Calculated properties

crystal	space group	system	method	remark	result
InGaZnO4 (amorphous, low density, 4.75 g/cm³)	-	O atom (neighbours Ga at 1.85 Å (which has 4 O), In at 2.20 Å (4 O), In at 2.22 Å (5 O), In at 2.32 Å (4 O); 2.76 Å from the defect) at an O vacancy holding one H (charge 0; as H on metal; the missing O was bonded to 1 In, 1 Ga and 1 Zn; nearest metals In at 1.7 Å, Zn at 2.2 Å, Zn at 3.2 Å, In at 3.4 Å and Ga at 3.4 Å)	r2SCAN meta-GGA	a learned potential made the glass; this form is never the stable one in HSE06	atomic s spin population ρs in the PAW sphere 0.006 electrons; p-orbital spin population in the atom's PAW sphere 0.043 electrons
Cu	Fm-3m	CTB on (111), 3% compressive strain normal to the plane, including the work done against the constant normal stress	PBEsol on r²SCAN geometries	not checked against measurements	fault energy per unit area 28.8 mJ/m²
borophosphosilicate glass (Si28B6P4O75, B:P:Si = 3:2:14)	-	one He atom	r²SCAN+rVV10	not checked against measurements; the glass is a bond-switching model	median Ea for permeation (highest transition state on the easiest route through the glass vs. the free gas, n = 5 cells) 0.17 eV; permeation barrier including zero-point energy, from the gas phase to the top of the easiest path through the glass (median over 5 cells) 0.21 eV; median diffusion barrier over 5 cells (highest point on the lowest-barrier path through the glass, relative to the lowest-energy site) 0.21 eV; E_diff incl. ZPE (top of easiest path through the glass vs. lowest site, median of 5 cells) 0.23 eV
B2Ti	P6/mmm	vacancy-mediated migration of molybdenum, replacing titanium, with a titanium-site vacancy as its partner	PBEsol on r²SCAN geometries	the same calculation in r2SCAN missed its lab check; may not be converged with the cell's size	Ea for diffusion at constant cv 7.01 eV
the reaction Ru(tmm)(CO)* → Ru(tmm)* + CO* on Ru(10-11)	-	tmm: trimethylenemethane	harmonic transition-state theory on optB88-vdW//rev-vdW-DF2	the same calculation in rev-vdW-DF2 missed its lab check on barriers	lg(k_fwd/s⁻¹) at 200 °C 11.6; lg(k_fwd/s⁻¹) at 300 °C 11.8; lg(k_fwd/s⁻¹) at 400 °C 12.0; 300 °C reverse rate constant per site at unit coverages, log10(k/s⁻¹) 11.0
butanal adsorbed on amorphous HfO2 with 6.7 OH per nm²	-	molecular adsorption, coverage 0.84 nm⁻²	r²SCAN+rVV10	not checked against measurements; one small patch, and a learned potential made the glass; a bond of the surface opens	adsorption energy (negative if bound) -1.23 eV
a-SiO2 (4.1 OH/nm²)	-	reaction MoOF4 → MoOF3* + F* at a full inhibitor layer of (dimethylamino)trimethylsilane (bound by SiMe3(NMe2) + H* → SiC3H9* + C2H7N; 2.8 per nm²), less one molecule per cell,, 1.45 nm² slab cell, gas phase at 10 Pa	transition-state theory on optB88-vdW//r²SCAN+rVV10	not checked against measurements; an unconfirmed saddle; one patch of a glass that a learned potential made; the product can fall back, so it assumes a further step that takes 1 s; the slab has a lower form; with estimated vibrations	log10(r_net / s⁻¹) per site at 250 °C, competing reactions neglected -6.4; log10(r_net / s⁻¹) per site at 400 °C, competing reactions neglected -8.1; log10(r_net / s⁻¹) per site at 550 °C, competing reactions neglected -9.1
post-reactive complex for WF6 + BH3 → WHF5 + BH2F (ligand exchange, gas phase)	-	spin singlet	r²SCAN-D4//ωB97X-D3(BJ)	not checked against measurements	enthalpy change from the free reactants at 298 K -41.0 kJ/mol
alpha-Al2O3	R-3c	complex of nitrogen incorporated on the oxygen sublattice and an interstitial hydrogen atom, charge 0, atom: O with 4 Al at 1.84 to 2.02 Å, 2.7 Å from the defect	HSE06 ΔSCF on r²SCAN geometries	such values missed their lab check	O 1s BE shift vs. pristine crystal -0.13 eV
Re(0001) with 3.8 Cl per nm² on its terrace	-	etch step *ReCl + *Cl → ReCl2(g) (the Re is an adatom, and takes Cl from the terrace), 1.05 nm² cell	RPBE//r²SCAN+rVV10	not checked against measurements; a higher saddle may lie on the way	E_act 0.57 eV; barrier for the reverse step, starting from the adsorbed products 0.45 eV
phosphorus at the coincidence-lattice interface of molybdenum (110) with the titanium-terminated (111) face of TiN	-	1 solute per 0.98 nm², 14:13 surface unit cell match, twist angle 0.8°, TiN strain 0.2% and -2.7%	RPBE	not checked against measurements; an idealized interface, with no sites tried inside the TiN	min E_seg vs. substitutional solute in bulk Mo (E_seg < 0: segregation favored) -0.82 eV
clean (001) surface of GaAs in the c(4×4)β structure	-	reaction Si2H6(g) → SiH3* + SiH3* (dissociative adsorption) at the two atoms of one dimer (bare As and bare As), central dimer of the block, 1.28 nm² surface cell	r²SCAN+rVV10	not checked against measurements; other bonds change too	reaction energy with the separated reactants as the zero of energy, to the product 0.53 eV
isolated neutral P–W diatomic system	-	ΔE = E_pair − ΣE_atom, lowest electronic state identified	scalar-relativistic r²SCAN	not checked against measurements	interatomic potential at 0.25 Å 10303.6 eV; interatomic potential at 0.3 Å 6556.9 eV; interatomic potential at 0.35 Å 4387.9 eV; interatomic potential at 0.4 Å 3048.0 eV; interatomic potential at 0.45 Å 2161.9 eV; interatomic potential at 0.5 Å 1553.7 eV
Cl-terminated Si(001)-(2×1) stepped surface whose SB step edges are rebonded	-	reaction SiCl2(g) + Cl* → SiCl3* (insertion in a surface bond) at a surface Si atom that is rebonded to a step, periodic surface cell, 4.73 nm²	transition-state theory on HSE06-D3(BJ)//r²SCAN+rVV10	not checked against measurements	log10 k (s⁻¹) for barrier crossing from the adsorbed state, 800 °C 9.5; log10 k (s⁻¹) for barrier crossing from the adsorbed state, 1000 °C 10.0
GaCl3 on the bare In2O3(111) surface, bixbyite structure	-	molecular adsorption, coverage 0.56 nm⁻²	RPBE-D3//r²SCAN+rVV10	not checked against measurements; counts from the monomer, though the vapour can be largely dimers	adsorption energy (negative if bound) -2.22 eV
4H-CSi	-	complex of chlorine incorporated on the carbon sublattice and an interstitial hydrogen atom, 4H polytype, charge +1, spin 1/2, on the quasi-cubic site of C, about C1 symmetry, nucleus: Si with 4 C at 1.87 to 1.90 Å, 3.31 Å from the atom with the most spin	PBEsol on HSE06 geometries	the isotropic part lacks core polarization	²⁹Si a_iso -62.9 MHz; axial spin-dipolar term b of the ²⁹Si A-tensor (A∥ = a_iso + 2b) -2.22 MHz
hydroxylated monoclinic ZrO2(-111), with 4.5 bridging OH per nm²	-	reaction Ru(tmm)(CO)3 → Ru(tmm)(CO)2* + CO (Ru(tmm)(CO)3 = tricarbonyl(trimethylenemethane)ruthenium) at a full inhibitor layer of butanethiol (bound by BuSH + OH* → C4H9S* + H2O; 3.0 per nm²), 1.33 nm² cell, gas at 10 Pa	transition-state theory on ωB97M-V//r²SCAN+rVV10	not checked against measurements; a spectator ligand has slipped on or left its metal; an unconfirmed saddle; the separated products may be too high; with estimated vibrations	log10(r_net / s⁻¹) per site at 150 °C, competing reactions neglected -13.1; log10(r_net / s⁻¹) per site at 250 °C, competing reactions neglected -10.8; log10(r_net / s⁻¹) per site at 350 °C, competing reactions neglected -9.1
β-N4Si3	-	complex of silicon on the nitrogen site and an interstitial hydrogen atom, charge -1, spin 1/2, on the N site with 3 Si at a mean 1.74 Å, about C1 symmetry, nucleus: Si with 4 N at 1.71 to 1.74 Å, 4.75 Å from the atom with the most spin	r²SCAN on HSE06 geometries	this charge is never the stable one	∫(ρ↑ − ρ↓) dV over the atom's Voronoi cell 0.009 electrons
(2×1) O/Mo(110) surface (1/2 ML O in 3-fold hollows) with an additional 3.6 adsorbed F per nm²	-	reaction HF(g) → F(surface) + 1/2 H2(g), 1.12 nm^2 surface supercell	r²SCAN+rVV10	this method missed its lab check	mean ΔE_rxn from zero up to this coverage -1.28 eV
the reaction Al(hfac)(CH3)2* → Al(CH3)2* + hfac* on Al-terminated θ-CuAl2(001)	-	hfac: hexafluoroacetylacetonate	harmonic transition-state theory on optB88-vdW//rev-vdW-DF2	the same calculation in rev-vdW-DF2 missed its lab check on barriers; the surface itself rearranges	300 °C reverse rate constant per site at unit coverages, log10(k/s⁻¹) 8.6
gas-phase reaction Si(NiPr2)(OMe)3 → SiH(OMe)3 + iPrN=CMe2	-	-	r²SCAN-D4//PBE0-D3(BJ)	not checked against measurements	ΔH_rxn at 298 K 135.8 kJ/mol
In-doped wurtzite GaN with In on 16.7% of cation sites	-	(0001) thin film under -3% biaxial strain, one quasirandom Ga40In8N48 supercell	DFT-LDA	not checked against measurements	open-circuit LA velocity along c, vL^D 8.03 km/s
Al3Sc	Pm-3m	palladium incorporated on the scandium sublattice	optB86b-vdW on r²SCAN geometries	not checked against measurements	heat of solution of palladium (references: bulk Pd and bulk Sc) 1.24 eV
breakdown of Zn(C2H5)Cl already adsorbed on nickel (111) into ZnCl* and C2H5*	-	-	r²SCAN+rVV10//rev-vdW-DF2	the same calculation in rev-vdW-DF2 missed its lab check; only an estimate, as no saddle converged; a reactant or product has no intact minimum	energy of the activated complex relative to the reactant in the gas phase -1.43 eV